Simulation summary

1. the reaction SiH(CH3)3* → Si(CH3)3* + H* on Ru(0001) precovered with 11.8 Si per nm², 1.02 nm² cell: optB88-vdW//rev-vdW-DF2 (remark: the same calculation in rev-vdW-DF2 missed its lab check on clean surfaces' barriers; the surface itself rearranges; counts from the reactant's rearranged layer; the clean surface's value is doubtful) energy of the transition state less that on the clean surface, both relative to the gas 0.14 eV
2. gaseous SnCl(NH2)2, name: diamidochlorotin: ωB97X-D3(BJ) Sn-Cl distance 2.346 Å, Sn-N distance (center to ligand) 2.033 Å, smallest Cl-Sn-N angle 103 degrees, largest Cl-Sn-N angle 104 degrees, N-Sn-N angle 105 degrees
3. lone Cd atom on free-standing graphene with a 4-vacancy cluster comprising one C site and its three adjacent sites: rev-vdW-DF2 on r2SCAN+rVV10 geometries (remark: the same calculation in r2SCAN+rVV10 missed its lab check) binding energy (at its deepest site, against the free atom, positive if bound) 0.15 eV, energy relative to an adatom on the pristine sheet (at its deepest site) -0.01 eV
4. single Ti atom on suspended single-layer 1T-PtS2 with one V_S in the top face: HSE06+rVV10 on r2SCAN+rVV10 geometries (remark: the same calculation in r2SCAN+rVV10 missed its lab check; a lower state that displaces an atom of the sheet isn't counted) binding energy (at its deepest site, against the free atom, positive if bound) 5.73 eV
5. an isolated pair of neutral Br and Rb atoms, lowest electronic state found, spin-unrestricted: scalar-relativistic MP2 (remark: unlike r2SCAN's) net number of unpaired spins (1.2 Å apart) 0.00, net number of unpaired spins (1.6 Å apart) 0.00
6. dissociation of adsorbed MoO2Cl2 into adsorbed MoO2Cl and Cl on O-precovered Mo(321) (10.8 O atoms per nm²), 1.11 nm² cell: r2SCAN+rVV10//rev-vdW-DF2 (remark: the same calculation in rev-vdW-DF2 missed its lab check on clean surfaces' barriers; the layer rearranges into a higher form than its reference, and a lower one may exist; further bonds break past the saddle) energy of the transition state relative to the gas-phase reactant -2.88 eV
7. antipolar o-ZrO2 (Pbca) with Ge substituted at 6.25% of the cation sites, clamped to the polar phase's (001) plane at +3% biaxial strain, in its own lowest orientation, one quasi-random Zr30Ge2O64 cell: HSE06 on r2SCAN+rVV10 geometries (remark: not checked against measurements) calculated band gap (counting any defect levels) 4.9 eV
8. bare Ir(111) surface, C atom (in C4MoO4; bonded to O and Mo; one of 3 alike) of reacted Mo(CO)6 (split into C4MoO4 (on Ir) and 2 × CO (on Ir)), coverage 0.98 per nm²: r2SCAN ΔSCF on r2SCAN+rVV10 geometries (remark: not checked against measurements; other products may be lower) core-level C 1s binding-energy shift (relative to C bonded to O and Mo in gaseous hexacarbonylmolybdenum, after adding the adsorbate-free surface's work function) -2.27 eV, initial-state part of the C 1s shift (relative to C bonded to O and Mo in gaseous hexacarbonylmolybdenum, after adding the adsorbate-free surface's work function) 0.19 eV, final-state (screening) part of the C 1s shift (relative to C bonded to O and Mo in gaseous hexacarbonylmolybdenum, after adding the adsorbate-free surface's work function) -2.46 eV
9. the gas-phase dissociative ionization e⁻ + PMe2(NCO) → PMe(NCO)⁺ + CH3 + 2 e⁻: PBE0-D3(BJ)//ωB97X-D3(BJ) (remark: not checked against measurements) thermochemical threshold energy at 0 K 10.88 eV
10. La-doped HfO2/SiO2 gate stack on Si(001), O atom (bonded to 1 Si at 1.61 Å and 2 Hf at 2.10 to 2.55 Å; 1.0 Å into the amorphous HfO2 from the SiO2/HfO2 interface nearest the channel's upper face) in a stack: PBEsol ΔSCF on HSE06 geometries (remark: atoms' shifts narrowly missed their lab check; one small model of the interface; includes this model's interface dipole) core-level O 1s binding-energy shift (relative to the mean line inside the amorphous SiO2 on the channel's upper face) -1.05 eV, initial-state part of the O 1s shift (relative to the mean line inside the amorphous SiO2 on the channel's upper face) -0.38 eV, final-state (screening) part of the O 1s shift (relative to the mean line inside the amorphous SiO2 on the channel's upper face) -0.67 eV
11. Si(100)-(2×1), with one OH and one H on each dimer, and every OH on the same side of the row, C atom (in C4F5; bonded to 2 F and C; 1.9 Å above the adsorbate-free surface's top heavy atom) of reacted hexafluorobutadiene (split into C4F5 (on Si) and F (on Si)), coverage 0.85 per nm²: HSE06 ΔSCF on r2SCAN+rVV10 geometries (remark: not checked against measurements; other products may be lower; less sure, as electrons probably drifted into a level that the hole pulls down) core-level C 1s binding-energy shift (relative to C bonded to 2 F and C in gaseous C4F6) -2.29 eV
12. gas-phase reaction CH3CH2SH + SiF(OSiH3)3 → HF + Si(OSiH3)3(SCH2CH3), second reactant: a molecular model of a fluoride; surface modeled: silica: PW6B95-D3(BJ)//ωB97X-D3(BJ) (remark: not checked against measurements) reaction enthalpy at 298 K 89.9 kJ/mol
13. a-InGaZnO4 at a low density of 5.24 g/cm³, 96 O atoms, defect-free, quenched sample 8: DFT-r2SCAN (remark: not checked against measurements; a learned potential made the glass) mean initial-state O 1s binding-energy shift (of the 4 bonded to 3 In, relative to the mean of all) -0.28 eV, mean initial-state O 1s binding-energy shift (of the 4 bonded to 3 In and 1 Ga, relative to the mean of all) 0.24 eV, mean initial-state O 1s binding-energy shift (of the 3 bonded to 4 In, relative to the mean of all) 0.22 eV, mean initial-state O 1s binding-energy shift (of the 8 bonded to 1 In and 2 Ga, relative to the mean of all) 0.19 eV, mean initial-state O 1s binding-energy shift (of the 17 bonded to 1 In, 1 Ga and 1 Zn, relative to the mean of all) -0.09 eV, mean initial-state O 1s binding-energy shift (of the 3 bonded to 1 In, 1 Ga and 2 Zn, relative to the mean of all) 0.32 eV
14. gas-phase reaction Bi(OiPr)3 → Bi(OiPr)2 + OiPr: ωB97M-V//PBE0-D3(BJ) (remark: not checked against measurements) bond dissociation enthalpy at 298 K 278.0 kJ/mol, Gibbs energy of reaction at 298 K and 1 bar 217 kJ/mol, Gibbs energy of reaction at 500 K and 1 bar 173 kJ/mol, Gibbs energy of reaction at 700 K and 1 bar 130 kJ/mol
15. non-crystalline HfO2 with 6.7 surface OH groups per square nanometer, reaction [C6H5S]* + HfCp(NMe2)3 → NMe2* + [C6H5S]Hf(C5H5)(NMe2)2 (HfCp(NMe2)3 = (cyclopentadienyl)tris(dimethylamido)hafnium) at a full inhibitor layer of benzenethiol (bound by PhSH + OH* → C6H5S* + H2O; 4.2 per nm²), 1.19 nm² cell: HSE06-D3(BJ)//r2SCAN+rVV10 (remark: not checked against measurements; one patch of a glass that a learned potential made) reaction energy (from the separated reactants to the adsorbed products) -0.72 eV, reaction energy (from the separated reactants to the separated products) 0.19 eV
16. HfO2 layer on the (001) surface of silicon, O atom (bonded to 4 Hf at 2.07 to 2.42 Å; 4.0 Å from the defect's centre; 2.9 Å into the amorphous HfO2 from the interface) at a Si dangling bond (backed by three Si) with Sb in place of the Si (charge 0; 0.3 Å into the Si from the interface) in a stack: HSE06 ΔSCF (remark: atoms' shifts narrowly missed their lab check; one small model of the interface) core-level O 1s binding-energy shift (relative to the same atom without the defect) -0.08 eV
17. wurtzite gallium mononitride [P63mc], platinum on the gallium site, net spin 2 μB at charge -1 and 1 μB at charge -2: DFT-HSE06 transition level above valence band (-1/-2) 3.06 eV, transition level below conduction band (-1/-2) 0.16 eV
18. amorphous MoO3 with 4.1 OH per nm² (a model of molybdenum's native oxide), reaction O-H* + MoO2Cl2 → O-MoOCl2(OH)*, 1.46 nm² cell: ωB97M-V//r2SCAN+rVV10 (remark: not checked against measurements; one patch of a glass that a learned potential made) reaction energy (from the separated reactants to the adsorbed products, with the surface annealed) 0.08 eV
19. bond cleavage in isolated MoBr(CO)3⁻ giving MoBr(CO)2⁻ + CO: ωB97M-V//ωB97X-D3(BJ) (remark: not checked against measurements) dissociation energy at 0 K 2.61 eV
20. gaseous C2H4, name: ethylene: binary-encounter-Bethe (BEB) theory on Hartree-Fock orbitals with an ωB97M-V threshold (remark: not checked against measurements) electron-impact ionization rate coefficient (Maxwellian electrons, kT = 2 eV) 1e-16 m³/s, electron-impact ionization rate coefficient (Maxwellian electrons, kT = 3 eV) 9.1e-16 m³/s, electron-impact ionization rate coefficient (Maxwellian electrons, kT = 5 eV) 6.2e-15 m³/s, electron-impact ionization rate coefficient (Maxwellian electrons, kT = 10 eV) 3.4e-14 m³/s
21. bare Al(111) surface, surface Al atom (bonded to 9 Al, and to O of the adsorbate; 0.2 Å above the adsorbate-free surface's top heavy atom) beside the adsorbed product of the step MoO2Cl2 → MoO2Cl* + Cl*, coverage 0.91 per nm²: PBEsol ΔSCF on r2SCAN+rVV10 geometries (remark: its lab check passed, but had no case like this; not fully relaxed in its magnetic state; the product may have lower forms) core-level Al 2p3/2 binding energy (from the Fermi level, calibrated to one measured line) 72.85 eV, core-level Al 2p3/2 binding-energy shift (relative to the substrate's own line) 0.20 eV
22. amorphous In-Ga-Zn oxide (In:Ga:Zn = 5:1:3), Zn atom (bonded to 3 O; to 4 O without the defect; 1.67 Å from the defect) at an O vacancy (charge 0; the missing O was bonded to 1 Ga and 2 Zn; nearest metals Ga at 1.6 Å, Zn at 1.7 Å, Zn at 1.7 Å, Zn at 3.0 Å and Zn at 3.2 Å): DFT-r2SCAN (remark: such values missed their lab check; a learned potential made the glass) quadrupole coupling C_Q of ⁶⁷Zn -13.6 MHz, field-gradient asymmetry η 0.51
23. reaction NiCp(NO)* → Ni(Cp)* + NO* on Ni(111): r2SCAN+rVV10//rev-vdW-DF2 (remark: this method puts whole depositions too far uphill) reaction energy (each species adsorbed separately) -0.06 eV
24. the gas-phase dissociative electron attachment e⁻ + SOBr2 → SOBr + Br⁻: r2SCAN-D4//ωB97X-D3(BJ) (remark: not checked against measurements) thermochemical threshold energy at 0 K -1.60 eV